crystal & method & remark & result \\
\hline
LaNi$_2$ (111) contact to germanium selenide (100) & r²SCAN+rVV10 with HSE06 band edges & this method failed a lab check: a barrier's change between two metals on one substrate & electron barrier 0.467 eV; hole barrier 0.865 eV \\
molybdenum (110) bonded to Si-terminated lanthanum oxyorthosilicate (010) (X1 oxyorthosilicate type) & r²SCAN+rVV10 with HSE06 band edges & - & electron barrier 1.87 eV \\
P63/mmc Mg(0001) on F-43m BP(111)A, fit 3 & r²SCAN+rVV10 with HSE06 band edges & this method failed a lab check: a barrier's change between two metals on one substrate & electron barrier 1.17 eV; hole barrier 0.785 eV \\
magnesium (10-11) contact to GeAsSe (001), fit 2 & r²SCAN+rVV10 with HSE06 band edges & this method failed a lab check: a barrier's change between two metals on one substrate & electron barrier 1.06 eV; hole barrier 1.22 eV \\